First-principles data

AgAuBi2 [#71] / MACE-MPA-0 (machine-learned potential) / mean atomic volume 26 A^3/atom
Co2GeSi [#123], under 8 GPa / SevenNet-l3i5 (machine-learned potential) / mean atomic volume 11 A^3/atom
Hf5N5O2 [#12] / vdW-DF2 / mean atomic volume 12 A^3/atom
In2Al2P3As [#25] / GFN1-xTB (tight binding) / mean atomic volume 24 A^3/atom